First-principles data

Al₂GaP₂As(010) slab [Imm2], film thickness 3.9 Å by PBE → ionization potential 5.58 eV